Computed values

| compound | system | method | remark | result |
|---|---|---|---|---|
| amorphous SiO2 with 4.1 × 10¹⁴ F atoms/cm² | MoOCl4 adsorbed, 1.45 nm² supercell | ωB97M-V//r2SCAN+rVV10 | not checked against measurements; one patch of a glass that a learned potential made; the slab has a lower form | molecular adsorption energy (negative if bound) -0.77 eV |
| OH-terminated amorphous HfO2 (6.7 OH nm⁻²) | reaction HfCl4 → HfCl3* + Cl* at a full inhibitor layer of 1,2,4-triazole (bound by triazole + OH* → C2H2N3* + H2O; 4.2 per nm²), less one molecule per cell,, 1.19 nm² supercell | r2SCAN+rVV10 | an unconfirmed saddle; one patch of a glass that a learned potential made | Bader charge of the reacting O atom at the transition state -1.28 e; Bader charge of the reacting Cl atom at the transition state -0.73 e |
| clean TiN (100) facet | reaction [C7H8N]* + Ru(EtCp)2 → EtCp* + [C7H8N]Ru(EtCp) (Ru(EtCp)2 = bis(ethylcyclopentadienyl)ruthenium) at a full inhibitor layer of p-toluidine (bound by toluidine → C7H8N* + ½ H2; 5.6 per nm²), 1.78 nm² supercell, gas pressure 10 Pa | transition-state theory on r2SCAN+rVV10 | not checked against measurements; a surface atom is drawn up, over an unknown barrier; an inhibitor lifts off the surface, over an unknown barrier; from a constrained structure, not a true saddle; its electronic state is in doubt; the final products' energy is unknown; with estimated vibrations | log10 of the net rate per site in s⁻¹, ignoring competing reactions (150 °C) -97.0; log10 of the net rate per site in s⁻¹, ignoring competing reactions (250 °C) -78.7; log10 of the net rate per site in s⁻¹, ignoring competing reactions (350 °C) -66.2 |
| Cu(100) surface with a c(2×2) half layer of Cl in fourfold hollows | reaction MoO2Cl2 → MoOCl2* + O*, 1.01 nm² supercell | r2SCAN+rVV10 | this method missed its lab check on barriers | activation barrier (from the adsorbed state) 1.90 eV; transition-state energy (relative to the separated reactants) 1.47 eV |
| bare W(110) surface | reaction [C6H6N]* + HfCp2Me2 → Me* + [C6H6N]Hf(C5H5)2Me* (HfCp2Me2 = bis(cyclopentadienyl)dimethylhafnium) at a full inhibitor layer of aniline (bound by aniline → C6H6N* + ½ H2; 2.7 per nm²), 1.48 nm² supercell | r2SCAN+rVV10 | not checked against measurements; from a constrained structure, not a true saddle; its electronic state is in doubt | activation barrier (from the adsorbed state) 0.04 eV |
| bare noncrystalline Al2O3 | (1-ethyl-1,4-cyclohexadiene)(ethylbenzene)ruthenium adsorbed, 1.11 nm² supercell, gas pressure 10 Pa | transition-state theory on ωB97M-V//r2SCAN+rVV10 | not checked against measurements; crowded by its periodic images; includes a rearrangement of the surface; one patch of a glass that a learned potential made | log10 of the equilibrium fractional coverage by the intact molecule, ignoring reactions (250 °C) 0.0 |
| bare Mo(110) surface | reaction [O]* + MoOF4 → F* + [O]MoOF3* at a full inhibitor layer of acetic acid (bound by AcOH → C2H3O* + O* + ½ H2; 3.9 per nm²), 1.54 nm² supercell | optB88-vdW//r2SCAN+rVV10 | not checked against measurements; what leaves is a radical | reaction energy (from the separated reactants to the separated products) 3.80 eV |
| bare Ru(0001) | HfCl4 adsorbed on a full inhibitor layer of 1,3-diisopropylimidazol-2-ylidene (bound by IiPr → C9H15N2* + ½ H2; 1.9 per nm²), less one molecule per cell,, 1.57 nm² cell | transition-state theory on optB88-vdW//r2SCAN+rVV10 | not checked against measurements; with estimated vibrations | Arrhenius activation energy of molecular desorption (250 °C) 2.77 eV; log10 of the rate constant of molecular desorption in s⁻¹ (150 °C) -15.4; log10 of the rate constant of molecular desorption in s⁻¹ (250 °C) -9.1; log10 of the rate constant of molecular desorption in s⁻¹ (350 °C) -4.8 |